First-principles data

Au at the Mo Σ3 (112) symmetric tilt GB with [1-10] tilt axis (bcc), Mo-site substitution at the site of greatest compression, GB area per solute 0.73 nm²
functional: r2SCAN
remark: this method missed its lab check
segregation energy relative to a substitutional site in bulk Mo (negative = favorable segregation): -0.07 eV

In segregated to the coincidence interface between Mo(001) and TiN(001), substitutional solute on the Mo sublattice at 3.0 Å from the interfacial plane, 0.79 nm² per solute, 8:9 supercell matching, rotation 45°, in-plane strain in TiN of -0.7% and -0.7%
functional: r2SCAN
remark: not checked against measurements; an idealized interface, with no sites tried inside the TiN
segregation energy relative to a substitutional site in bulk Mo (negative = favorable segregation): -0.47 eV